When a free-standing (110) film of 4 cation layers cut from rutile (P42/mnm) SnO2 (2×1 cell, with 1 × (O replaced by 2 Cl) on each face per 43 Å² cell) is calculated with r²SCAN+rVV10 (remark: not checked against measurements; the k-mesh can miss a band edge), the electron affinity (EA) based on the bulk conduction band edge, averaged over the top and bottom surfaces is 6.89 eV. When a freestanding (111)-oriented HfO2 thin film 10 cation layers thick, cut from the ferroelectric orthorhombic Pca2_1 phase (polar axis along c, 4 H2O adsorbed on each surface and 1 H⁺ transferred from the positive to the negative surface per 45 Å² cell) is calculated with one-shot HSE06 on r²SCAN+rVV10 orbitals and geometries (remark: not checked against measurements; some molecules are loosely bound and turn easily; sensitive to the arrangement of H; the k-mesh can miss a band edge), the electron affinity from the bulk CBM at the positive polar surface is 0.92 eV and the depth of the bulk conduction band minimum below the vacuum level of the negative polar face is -0.40 eV. We ran HSE06 on r²SCAN+rVV10 geometries on a freestanding (001)-oriented monoclinic Hf0.5Zr0.5O2 (P21/c) thin film with a thickness of 6 cation layers (2 HF adsorbed on each side of the slab per 27 Å² cell, alternating Hf and Zr cation planes) (remark: not checked against measurements; sensitive to the arrangement of H; the k-mesh can miss a band edge) and found that its electron affinity E_ea of the termination with the lower vacuum energy is 2.81 eV. When a freestanding (110)-oriented rutile TiO2 (P42/mnm) film 6 cation layers thick (2×1 lateral cell (38 Å²), no adsorbates, 2 substitutional Y at Ti sites and 1 V_O, dopants in the subsurface cation layer) is calculated with one-shot HSE06 on r²SCAN+rVV10 orbitals and geometries (remark: not checked against measurements; one-shot gaps come out too wide in this compound; the k-mesh can miss a band edge), the electron affinity of the surface near the dopants is 4.60 eV, the χ (surface far from the dopants) is 4.36 eV and the computed electronic band gap (counting any surface states) is 4.02 eV. When a freestanding (110)-oriented rutile TiO2 (P42/mnm) film 6 cation layers thick (2×1, no adsorbates, 2 Dy_Ti + 1 V_O / 38 Å², dopants mid-film) is calculated with one-shot HSE06 on r²SCAN+rVV10 orbitals and geometries (remark: not checked against measurements; one-shot gaps come out too wide in this compound; the k-mesh can miss a band edge; 4f levels left out), the EA (higher-vacuum-level surface) is 4.95 eV, the electron affinity E_ea of the termination with the lower vacuum energy is 4.27 eV and the computed electronic band gap (counting any surface states) is 3.55 eV. When an unsupported (10-10)-oriented slab of 4 cation layers from the P-3m1 hexagonal polymorph of La2O3 (indexed using lattice parameters 3.9, 3.9 and 6.1 Å, 2×1 simulation cell, 2 H2O per 48 Å² added to each of the two surfaces) is calculated with one-shot HSE06 on r²SCAN+rVV10 orbitals and geometries (remark: not checked against measurements; sensitive to the arrangement of H; the k-mesh can miss a band edge), the E_vac − E_CBM(bulk) at the surface with the higher vacuum level is 0.86 eV and the electron affinity from the bulk CBM at the surface with the lower vacuum level is 0.63 eV. We ran HSE06 on r²SCAN+rVV10 geometries on a substrate-free ZrO2 film 8 cation layers thick, cut parallel to the (010) plane of the non-polar Pbcn crystal (indices based on a 5.0 × 5.6 × 5.2 Å unit cell, bare surfaces) (remark: not checked against measurements; the Pbcn crystal isn't quite a minimum; it may have no barrier to the lower form; only metastable; the k-mesh can miss a band edge) and found that its electron affinity (EA) based on the bulk conduction band edge, averaged over the top and bottom surfaces is -0.43 eV. When a freestanding (110)-oriented rutile TiO2 (P42/mnm) film 6 cation layers thick (2×1, no adsorbates, 2 Ga_Ti + 1 V_O / 38 Å², dopants mid-film) is calculated with one-shot HSE06 on r²SCAN+rVV10 orbitals and geometries (remark: not checked against measurements; one-shot gaps come out too wide in this compound; the k-mesh can miss a band edge), the EA (higher-vacuum-level surface) is 4.82 eV, the electron affinity E_ea of the termination with the lower vacuum energy is 4.45 eV and the computed electronic band gap (counting any surface states) is 3.61 eV. When an unsupported 6-cation-layer slab model of the (100) surface of cubic fluorite CeO2 (Fm-3m) (equilibrium in-plane lattice, per-area values based on the as-cut area, adsorbate-free) is calculated with r²SCAN+rVV10 (remark: not checked against measurements; the k-mesh can miss a band edge), the electron affinity (EA) based on the bulk conduction band edge, averaged over the top and bottom surfaces is 5.56 eV. When a free-standing wurtzite (P6_3mc) AlN(0001) slab with 2 cation layers (2×2 slab, F⁻ on the positive side and H⁺ on the negative side, each at a coverage of 3 per 33 Å²) is calculated with HSE06 on r²SCAN+rVV10 geometries (remark: not checked against measurements; sensitive to the arrangement of H; the k-mesh can miss a band edge), the electron affinity from the bulk CBM at the positive polar surface is 2.50 eV and the depth of the bulk conduction band minimum below the vacuum level of the negative polar face is -0.70 eV. We ran one-shot HSE06 on r²SCAN+rVV10 orbitals and geometries on a free-standing (110) thin film of cubic zinc blende GaN (space group F-43m), 10 cation layers thick (indexed using lattice parameters 4.5, 4.5 and 4.5 Å, 2×2 simulation cell, 6 H2O per 57 Å² added to each of the two surfaces) (remark: not checked against measurements; some molecules are loosely bound and turn easily; sensitive to the arrangement of H; the k-mesh can miss a band edge) and found that its electron affinity (EA) based on the bulk conduction band edge, averaged over the top and bottom surfaces is 2.78 eV.